When Cs2LiAmBr6 [Fm-3m] is calculated with r2SCAN+rVV10, the energy of formation is -1.96 eV per atom.